Calculated properties

Q: What does HSE06 hybrid DFT give for rhombohedral SrSnZr2O6 (strontium tin zirconium oxide) [R3] (pressure: 8 GPa)?
A: The change in volume is -15.53 %.

Task: estimate the HSE06+D3 result for rhombohedral C3I3N3 [R-3c] (pressure: 4.5 GPa).
Answer: change in volume -22.58 %

Q: What does r2SCAN meta-GGA give for tetragonal Pb2RuTaO6 (lead ruthenium tantalum oxide) [P4/mmm] (pressure: 10 GPa)?
A: The change in volume is -4.530 %.

Task: estimate the HSE06+D3 result for urea (CH4N2O) [P-421m] (at 2 GPa).
Answer: change in volume -8.333 %